ZrAgBi (space group P4/nmm) by rev-vdW-DF2 -> E_f -0.1 eV/atom
Ga2V4O13 (space group C2/m) by r²SCAN+U -> crystallographic density D_x 4.16 g/cm^3, formation energy ΔE_cp relative to the most competing phases 44 meV/atom